Crystal & Symmetry & Method & Remark & Formation energy [eV per atom] \\
\hline
K2CsP & Fm-3m, no. 225 & DFT-LDA & - & -0.26 \\
AuRaSeF & P4/nmm, no. 129 & r²SCAN & - & -2.04 \\
In2YLaS6 & Pmn2_1, no. 31 & DFT-LDA & - & -1.49 \\
Sn2LaSb & P4/mmm, no. 123 & r2SCAN+SOC & - & -0.60 \\
Sc2Zr3Zn2 & R3m & PET-MAD-S 1.6 (machine-learned potential) & - & -0.18 \\
MnCoS2 & P-4m2 & LAK & doubtful: it includes the strain energy of another functional's geometry & -0.23 \\
Pd3CaSr2Si6 & C2/m, no. 12 & DFT-LDA & - & -0.67 \\
Cu2AuPd5 & I4/mmm, no. 139 & WC & doubtful: it includes the strain energy of another functional's geometry & -0.05 \\
PdIr2Cr3Zr6 & Cmmm, no. 65 & r²SCAN & - & -0.37 \\
SnCsBr3 & R-3c, no. 167 & HSE & - & -1.35 \\
VHf3CN3 & I4mm, no. 107 & HSE & not the ground state; doubtful: it includes the strain energy of another functional's geometry & -1.57 \\
V5Pd & Cmmm & HSE & - & -0.14 \\
Zn2Sn2AsBi3 & C2, no. 5 & r²SCAN & - & -0.01 \\
Ag3As11 & Cm & PET-OMat-S (machine-learned potential) & - & 0.04 \\
Ga6ZnCd & P4/mmm, no. 123 & WC & doubtful: it includes the strain energy of another functional's geometry & 0.05 \\
AlGa2PSb2 & I-4m2, no. 119 & DFT-LDA & - & 0.06 \\
MgZn3Te4 & Amm2 & GGA-PBEsol & - & -0.49 \\
AlAsSiSe & P3m1 & rVV10 & - & -0.39 \\
Al2NiRu2Ti & Cmmm, no. 65 & optB86b-vdW & doubtful: it includes the strain energy of another functional's geometry & -0.72 \\
ZrTaCN & R3m, no. 160 & PBEsol+SOC & doubtful: it includes the strain energy of another functional's geometry & -1.22 \\
RhLiSe2 & R3m, no. 160 & PET-MAD-S 1.6+D3(BJ) (machine-learned potential) & - & -0.82 \\
MgPtGa3 & I4mm & vdW-DF2 & - & -0.33 \\
HfWRuC & P-6m2 & DFT-LDA & - & -0.30 \\
CaBa4Se5 & R-3m, no. 166 & DFT-LDA & - & -2.06 \\